DFT-LDA gives PbTiO2S [No. 123] a heat of formation of -2.01 eV per atom. r2SCAN meta-GGA gives HfN [No. 194] (-0.8% uniaxial strain along [0001]) a lowest ω_opt(Γ) (< 0 if imaginary) of 143.1 cm-1.